Calculated properties

| Formula | Case | Functional | Remark | ¹⁷O NMR quadrupolar coupling parameter C_Q [MHz] |
|---|---|---|---|---|
| amorphous InGaZnO4 of low density (5.24 g/cm³) | O atom (bonded to 1 Ga and 3 Zn; 3.39 Å from the defect) at an O vacancy holding one H (charge +1; as H on metal; the missing O was bonded to 2 In and 2 Zn; nearest metals In at 2.2 Å, Zn at 2.3 Å, Zn at 3.2 Å, In at 3.3 Å and Ga at 3.5 Å) | LAK on r2SCAN geometries | such values missed their lab check; a learned potential made the glass; includes a lasting rearrangement of the glass | -2.72 |